DFT results

DFT-LDA run on Sc₃Ir₂Cu (Cmmm) finished: density of states within about 0.2 eV of the Fermi energy = 0.543 states/eV per atom
r2SCAN meta-GGA run on NbW₈, (100)-oriented slab, thickness of about 10 Å, with substitution of the outermost W by Ta (remark: doubtful) finished: density of states within about 0.2 eV of the Fermi energy = 0.707 states/eV per atom
GGA-PBEsol run on FeCoSn₄ (I422), (100) face, 6.3 Å thick finished: density of states within about 0.2 eV of the Fermi energy = 0.781 states/eV per atom, spin polarization near E_F = -48.22 %, maximum local spin moment = 1.519 μB
r²SCAN+SOC run on Ta2Ru3Al (P4/mmm), (101) surface, 11.8 Å film finished: density of states within about 0.2 eV of the Fermi energy = 0.496 states/eV per atom
r2SCAN meta-GGA run on YPdAuIn (F4̄3m), (110) face, 7.2 Å thick finished: density of states within about 0.2 eV of the Fermi energy = 0.440 states/eV per atom
GGA-PBEsol run on MgZrZn₂ (P4/mmm), (110) face, 6.5 Å thick finished: density of states within about 0.2 eV of the Fermi energy = 0.771 states/eV per atom
GGA-PBEsol run on RhCu₄Zn₅ (P4/mmm), (110) face, 4.2 Å thick (remark: doubtful) finished: density of states within about 0.2 eV of the Fermi energy = 0.461 states/eV per atom
r2SCAN meta-GGA run on V₅W₄Ru, (101)-oriented slab, t_film ≈ 9 Å, surface ∥ parent {510}_cubic, outermost V → Nb finished: density of states within about 0.2 eV of the Fermi energy = 0.853 states/eV per atom
r²SCAN+rVV10 run on Pd₃Ag (P6₃/mmc), (0001) face, 9.1 Å thick finished: density of states within about 0.2 eV of the Fermi energy = 1.209 states/eV per atom
optB88-vdW run on Ca₂PtPd (Fm3̄m), (110) face, 9.7 Å thick (remark: doubtful) finished: density of states within about 0.2 eV of the Fermi energy = 0.345 states/eV per atom
GGA-PBEsol run on Zn2ZrGe2 (Cmcm) finished: density of states within about 0.2 eV of the Fermi energy = 0.296 states/eV per atom
GGA-PBEsol run on Ca₂MgPt₂, (100)-oriented slab, thickness of about 9 Å, with substitution of the outermost Ca by Sr (remark: doubtful) finished: density of states within about 0.2 eV of the Fermi energy = 0.488 states/eV per atom
r2SCAN meta-GGA run on Fe₄Ni₅, (100)-oriented slab, ~11 Å thick ({110} of the parent cubic lattice) finished: density of states within about 0.2 eV of the Fermi energy = 0.849 states/eV per atom, spin polarization near E_F = -71.18 %, maximum local spin moment = 3.108 μB
GGA-PBEsol run on IrZnGa (P-62m), (10-10) surface, 8.2 Å film finished: density of states within about 0.2 eV of the Fermi energy = 0.373 states/eV per atom
TM run on Ce2O2S (P-3m1) finished: density of states within about 0.2 eV of the Fermi energy = 1.563 states/eV per atom, spin polarization near E_F = 93.14 %, maximum local spin moment = 0.868 μB
HISS run on Y₃Te₂Se (I4/mmm), (110) face, 11.8 Å thick finished: density of states within about 0.2 eV of the Fermi energy = 0.382 states/eV per atom
SCAN+rVV10 run on Nb₂Rh (I4/mcm), (100) face, 12.4 Å thick finished: density of states within about 0.2 eV of the Fermi energy = 1.052 states/eV per atom
HSE06 hybrid DFT run on Hf4TiC5 (I4/m), (100) surface, 7.2 Å film finished: density of states within about 0.2 eV of the Fermi energy = 0.074 states/eV per atom
HSE06 hybrid DFT run on PdNi₂P, (010)-oriented slab, film thickness ~8 Å, plane indexed on the ordered lattice, Rh replacing the outermost Pd atoms finished: density of states within about 0.2 eV of the Fermi energy = 0.373 states/eV per atom
r2SCAN meta-GGA run on MgZnIn, (112̄0)-oriented slab, thickness of about 9 Å, with substitution of the outermost In by Sn finished: density of states within about 0.2 eV of the Fermi energy = 0.480 states/eV per atom
HSEsol+SOC run on V₉Ir (C2/m), (110) face, 7.9 Å thick finished: density of states within about 0.2 eV of the Fermi energy = 0.732 states/eV per atom
HSE06+D3(BJ) run on TaW2S4Se2 (Cm), sheet, 1 layer finished: density of states within about 0.2 eV of the Fermi energy = 0.241 states/eV per atom
TM run on Ru2CoNi3 (P3m1) finished: density of states within about 0.2 eV of the Fermi energy = 1.474 states/eV per atom, spin polarization near E_F = -43.88 %, maximum local spin moment = 1.600 μB
HSE06 hybrid DFT run on Ti₅C₄O (Immm), (001) face, 15.2 Å thick finished: density of states within about 0.2 eV of the Fermi energy = 0.200 states/eV per atom
r²SCAN+rVV10 run on Pd₄AgO₈ (C2/m), (110) face, 5.2 Å thick finished: density of states within about 0.2 eV of the Fermi energy = 0.526 states/eV per atom
r2SCAN meta-GGA run on Mg2Ir3Zn3 (Amm2) finished: density of states within about 0.2 eV of the Fermi energy = 0.476 states/eV per atom
rev-vdW-DF2 run on FeTi₂Si₂ (P4/mbm), (100) face, 12.0 Å thick finished: density of states within about 0.2 eV of the Fermi energy = 0.774 states/eV per atom, spin polarization near E_F = -6.18 %, maximum local spin moment = 1.671 μB
HSE06 hybrid DFT run on Y₃ScIr₄ (P4/mmm), (110) face, 4.6 Å thick (remark: doubtful) finished: density of states within about 0.2 eV of the Fermi energy = 0.363 states/eV per atom
DFT-LDA run on IrAl₃ (P6₃/mmc), (0001) face, 15.5 Å thick finished: density of states within about 0.2 eV of the Fermi energy = 0.485 states/eV per atom
HSE06 hybrid DFT run on Y₂Sc₃ (I4/mmm), (110) face, 9.5 Å thick finished: density of states within about 0.2 eV of the Fermi energy = 1.557 states/eV per atom
GGA-PBEsol run on SmCuSi (P6₃/mmc), (112̄0) face, 4.1 Å thick finished: density of states within about 0.2 eV of the Fermi energy = 3.793 states/eV per atom, spin polarization near E_F = 69.80 %, maximum local spin moment = 5.431 μB
WC run on WMo₉ (P4/mmm), (101) face, 9.2 Å thick (remark: doubtful) finished: density of states within about 0.2 eV of the Fermi energy = 0.801 states/eV per atom